DFT results

compound  space group  functional  ΔEf [eV atom⁻¹]
IrB (iridium monoboride)  No. 62  MACE-MPA-0 (machine-learned potential)  -0.2